DFT results

## Sc2Co3Ga (space group P63/mmc)
PET-OMat-S (machine-learned potential) results
remark: doubtful: it relaxed to a cell whose proportions differ from the given one's by over 8%
lowest optical-branch frequency at the BZ center (negative for an imaginary mode): 85.26 cm⁻¹

## TaCrGaC (space group P-3m1)
PBEsol results
lowest optical-branch frequency at the BZ center (negative for an imaginary mode): 80.58 cm⁻¹

## MoRh4 (space group I4/m)
SevenNet-l3i5 (machine-learned potential) results
lowest optical-branch frequency at the BZ center (negative for an imaginary mode): 108.6 cm⁻¹

## Sr2TiPtO6 (space group I4/m)
PBEsol results
lowest optical-branch frequency at the BZ center (negative for an imaginary mode): -41.02 cm⁻¹

## BaPtZnIn (space group R3m)
MACE-MPA-0 (machine-learned potential) results
lowest optical-branch frequency at the BZ center (negative for an imaginary mode): 60.41 cm⁻¹

## Ti5Rh4Pt (space group P4/mmm)
PET-OMat-S (machine-learned potential) results
lowest optical-branch frequency at the BZ center (negative for an imaginary mode): 42.52 cm⁻¹

## Ti2Ta2C3 (space group C2/m)
PET-OMAD-S (machine-learned potential) results
lowest optical-branch frequency at the BZ center (negative for an imaginary mode): 150.4 cm⁻¹

## HfTi2C2 (space group R-3m)
PBEsol results
lowest optical-branch frequency at the BZ center (negative for an imaginary mode): 173.5 cm⁻¹

## NaTaBr6 (space group C2/m)
PET-OMat-S+D3(BJ) (machine-learned potential) results
lowest optical-branch frequency at the BZ center (negative for an imaginary mode): 29.83 cm⁻¹

## LaPtAlSi2 (space group I4mm)
PBEsol results
lowest optical-branch frequency at the BZ center (negative for an imaginary mode): 78.21 cm⁻¹

## BaPdGa (space group P2_13)
SevenNet-0 (machine-learned potential) results
lowest optical-branch frequency at the BZ center (negative for an imaginary mode): 23.84 cm⁻¹

## Rb2MgHF3 (space group Immm)
PBEsol results
lowest optical-branch frequency at the BZ center (negative for an imaginary mode): 77.98 cm⁻¹